First-principles data

| Crystal | System | Functional | Remark | Result |
|---|---|---|---|---|
| pristine ($\bar{1}$11) facet of m-ZrO$_{2}$ | surface Zr atom (bonded to 6 O, and to O of the adsorbate; 1.3 Å below the adsorbate-free surface's top heavy atom) beside intact adsorbed iPrOH, adsorbate coverage of 0.75 per nm² | PBEsol ΔSCF on r2SCAN+rVV10 geometries | its lab check passed, but had no case like this; its calibration, in a metal, may not carry over; less sure for a transition metal in a compound | Zr 3d5/2 XPS binding energy referred to the vacuum level of the surface before adsorption and calibrated to a single measured peak 186.45 eV |
| amorphous In-Ga-Zn oxide (In:Ga:Zn = 1:1:2) | O atom (bonded to 4 Zn; 3.31 Å from the defect) at an O vacancy holding one H (charge -1; as H on metal; the missing O was bonded to 2 In and 2 Zn; nearest metals Zn at 1.6 Å, In at 1.9 Å, Zn at 2.3 Å, In at 2.8 Å and Zn at 3.5 Å) | LAK on r2SCAN geometries | such values missed their lab check; a learned potential made the glass; metals trap two of the electrons, and in HSE06 such forms are almost never as stable as charge +1 | ¹⁷O NMR quadrupolar coupling parameter C_Q 1.78 MHz |
| coherent epitaxial GaP film on Si(001) | mean line of the regular Ga atoms inside the GaP in a stack | HSE06 ΔSCF | one small model of the interface | difference of the Ga 2p binding energy from that of gaseous GaCl3 (the solid's counted from the valence band maximum of Si, and the gas's from the vacuum level) -9.28 eV |
| gas-phase dissociation AsH2(OMe) → AsH(OMe) + H | - | CCSD(T)//ωB97X-D3(BJ) | not checked against measurements | bond dissociation energy at 0 K 2.98 eV |